At the r2SCAN+rVV10 level, the reaction SiHCl3(g) → SiCl3* + H* (dissociative adsorption) at the two atoms of one dimer (bare Ge and bare Ge) on otherwise Cl-covered Ge(001)-2×1 (2.56 nm² cell) shows a ΔZPE‡ (transition state minus adsorbed state) of -0.06 eV, a difference in zero-point energy between the transition state and the separated reactants of -0.04 eV, a zero-point correction to E_ads before reaction of 0.02 eV and a ZPE contribution to the overall reaction energy, from the separated reactants to the product of 0.01 eV.
At the HSE06 on r2SCAN geometries level, an O atom (bonded to 3 In at 2.03 to 2.08 Å) in amorphous In-Ga-Zn oxide (In:Ga:Zn = 2:1:3) (defect-free, quenched sample 4) (remark: such values missed their lab check; a learned potential made the glass) shows a ¹⁷O quadrupole coupling constant (C_Q) of 4.94 MHz.
According to r2SCAN ΔSCF, an O atom (neighbours Ga at 1.83 Å (which has 4 O), In at 2.06 Å (5 O), In at 2.25 Å (6 O); H at 2.07 Å; 2.07 Å from the defect) at an O vacancy holding one H (charge -1; as H on metal; the missing O was bonded to 2 In and 2 Ga; nearest metals Ga at 1.6 Å, Ga at 1.7 Å, In at 2.5 Å, In at 2.9 Å and In at 3.5 Å) in amorphous multicomponent oxide with In, Ga and Zn cations in a mole ratio of 3:2:1 (remark: not checked against measurements; a learned potential made the glass; metals trap two of the electrons, and in HSE06 such forms are almost never as stable as charge +1; includes a lasting rearrangement of the glass; without the cell's charged background, about 0.2 eV higher per unit of positive charge) has an O 1s core-level binding energy shift relative to the O average in the defect-free film of 0.05 eV.
At the LC-ωPBE-D3(BJ)/SMD//B3LYP-D4 level, the aqueous oxidation of the Ge-Ge bond of GeH3-GeH3 (a cluster model of germanium) by H2SO5 (3 further explicit waters, etchant at 1 mol/L, its parts already together, one-step oxidation) (remark: this method missed its lab check) shows a G(reactant complex) − G(separated reactants) at 25 °C of 27.5 kJ mol⁻¹, a transition-state Gibbs free energy relative to separated reactants, formation of 2 Ge-O bonds with Ge-Ge and O-O cleavage and 2 H transfers at 25 °C of 174.6 kJ mol⁻¹ and a ΔG of the product complex vs. separated reactants (25 °C) of -356.8 kJ mol⁻¹.
According to DD-PBE0 on HSE06 geometries, the Os_Ge defect in rutile GeO2 in #136 (charge 0, spin 1, about D2h symmetry, nucleus: Os with 6 O at 1.95 to 1.97 Å, part of the defect and with the most spin) (remark: transition-metal guests' couplings missed their lab check; the orbital term is left out, and may be large; the isotropic part lacks core polarization) has a dipolar hyperfine coupling constant T of ¹⁸⁹Os (A∥ = A_iso + 2T) of 44.1 MHz.
At the PBEsol on HSE06 geometries level, the (N_O–In_Zn) defect complex in B4 ZnO (charge +1, spin 1/2, about C1 symmetry) shows a N↑ − N↓ summed over all In atoms of 0.00 electrons, a N↑ − N↓ summed over all N atoms of 0.42 electrons, a N↑ − N↓ summed over all O atoms of 0.40 electrons and a N↑ − N↓ summed over all Zn atoms of 0.18 electrons.
At the r2SCAN level, the Pd_In defect in cubic InP in #216 (in its lowest form at each charge) (remark: the spin is unsure) shows a (0/-1) acceptor level above the valence band of 0.59 eV, a pressure coefficient of the energy separation from the VBM up to the (0/-1) level of -3 meV/GPa and a rate of change with pressure of EC − ET for the (0/-1) level of 88 meV/GPa.
According to r2SCAN with HSE06 band edges, the C_Al defect in monoclinic Al7BN8 in #8 (an ordered alloy, on the 4b site with 4 N neighbours at a mean 1.90 Å) (remark: this method missed its lab check) has a lowest stable defect charge state of -3 e.
According to DLPNO-CCSD(T)/CBS//B3LYP-D4 plus ωB97M-V/SMD solvation, the aqueous reaction HCl + Ge(OH)3(NHGeF3) → GeF3Cl + Ge(OH)3(NH2) (undissociated molecules at 1 mol/L in pure water, no explicit solvent) (remark: checked against only a few measurements) has a ΔG at 25 °C of -13.5 kJ mol⁻¹.
At the r2SCAN level, an In atom (bonded to 6 O; 2.88 Å from the defect) at interstitial H (charge +1; as a hydroxyl; nearest metals Zn at 2.4 Å, Zn at 2.6 Å, In at 2.7 Å, In at 2.9 Å and In at 2.9 Å) in amorphous indium zinc oxide with an atomic In:Zn ratio of 2:1 (remark: such values missed their lab check, which had only other elements; a learned potential made the glass) shows a ¹¹⁵In NMR quadrupolar coupling parameter C_Q of -230 MHz and a η (EFG) of 0.16.
At the B3LYP-D4/C-PCM with 12 explicit outer waters level, [WO(C2H4NO2)(OH)2(H2O)](aq) (octahedral, doublet, ligand bound by 1 amine N and 1 carboxyl O; ligand, in any protonation state: glycinate) shows a mean W–O_carboxyl distance of 2.083 angstrom, a mean length of the W–N bonds to the ligand's amine donors of 2.380 angstrom, a mean W–O(oxido) bond length of 1.731 angstrom, an average W–OH bond length of 1.962 angstrom, a mean W–O(aqua) distance of 2.150 angstrom and a nHB donated to outer-shell waters of 5.
According to r2SCAN, the (101) surface of VAl3 in I4/mmm (D022 structure, 17.0 Å slab, with a stepped cut in a cell of 4.89 × 7.21 Å at 74°, for the V atom 1.64 Å below the outermost atom) (remark: r2SCAN probably overstates the clean faces' magnetism) has a q_Bader of 0.13 e, a minimum V-Al distance of 2.606 angstrom and an on-site magnetic moment m of 1.12 μB.
According to rev-vdW-DF2, W(CH3)6 on Si-terminated tetragonal WSi2(112) with 14.5 preadsorbed Si atoms/nm² (1.24 nm² cell) (remark: an adsorbed state may be short-lived; the search may have missed a lower arrangement of the layer) has a smallest bond length between W of the adsorbate and Si of the surface of 2.73 angstrom and a length of the longest W-C bond within the adsorbed species of 2.26 angstrom.
According to harmonic transition-state theory on optB88-vdW//rev-vdW-DF2, the surface reaction HCHO_ads → CH2_ads + O_ads on C54-type TiSi2(131) terminated by both Si and Ti atoms (axis convention a < b < c) (remark: the same calculation in rev-vdW-DF2 missed its lab check on barriers) has a log10 k_fwd (s⁻¹) at 200 °C of 5.0, a log10 k_fwd (s⁻¹) at 300 °C of 6.4, a log10 k_fwd (s⁻¹) at 400 °C of 7.4, a log10 of the reverse rate coefficient in s⁻¹ per surface site at 300 °C, for unit coverages of the reacting species of -7.8 and a log10 of the reactive sticking probability at 300 °C of 0.0.
According to ωB97M-V/SMD//B3LYP-D4 with no outer waters, [In(C3H2O4)3]³⁻ dissolved in water (octahedral, singlet, ligand bound by 6 carboxyl O; ligand, in any protonation state: malonate) has an E(HOMO) of -9.778 eV, an energy of the lowest unoccupied molecular orbital (which may be diffuse) of 0.692 eV, a continuum solvation energy of -1357.9 kJ mol⁻¹ and a dipole moment about the center of mass of 4.73 D.
At the PBE0-D3(BJ)/SMD//B3LYP-D4 level, the aqueous cleavage of the Si-O bond of SiH2(SiH3)-OH (a cluster model of silicon) by acid hydrolysis with H3O⁺ (3 further explicit waters, etchant at 1 mol/L, associative path) (remark: this method missed its lab check; probably too high, as the hydronium must stay beside the bond) shows a G(reactant complex) − G(separated reactants) at 25 °C of 22.5 kJ mol⁻¹, a ΔG(INT) vs. separated reactants (adduct, 25 °C) of 49.0 kJ mol⁻¹ and a ΔG of the product complex vs. separated reactants (25 °C) of 25.6 kJ mol⁻¹.